Calculated properties

| Formula | Space group | Method | Remark | Net magnetic moment [μB per atom] |
|---|---|---|---|---|
| GdCoAl2 | Cmcm, orthorhombic | r2SCAN meta-GGA | - | 1.8 |
| Co6Ni5Zn | P4/mmm | DFT (PBEsol) | the magnetic order is undecided | 1.0 |
| Co4RhPt3 | P4/mmm, tetragonal | r2SCAN meta-GGA | - | 1.3 |
| MgMn2Pd3 | Cmme | r2SCAN meta-GGA | - | 0.0 |
| PS3 | C2 | r²SCAN+rVV10 | - | 0.0 |
| Fe7Ir2 | P-3m1, trigonal | r2SCAN meta-GGA | - | 2.4 |
| MgNiF5 | C2/c, monoclinic | r2SCAN meta-GGA | the magnetic order is undecided | 0.1 |
| TiTaMoAu | P4/nmm | r2SCAN meta-GGA | - | 0.0 |
| VMo2Ge2 | P4/mbm, tetragonal | r2SCAN meta-GGA | - | 0.0 |
| Co2IrSn | P-3, trigonal | r2SCAN meta-GGA | the magnetic order is undecided | 0.9 |
| B1 yttrium arsenide | - | r2SCAN meta-GGA | - | 0.0 |
| Mg2SbSe3F | P-3m1, trigonal | r²SCAN+rVV10 | - | 0.0 |
| VGaSi2 | C2 | r2SCAN meta-GGA | the magnetic order is undecided | 0.0 |
| Y2Ge3N4 | P222_1, orthorhombic | r2SCAN meta-GGA | - | 0.0 |
| MnPdSb6 | Pn-3 | r²SCAN+rVV10 | - | 0.0 |
| MgTa | Pmma, orthorhombic | r2SCAN meta-GGA | - | 0.0 |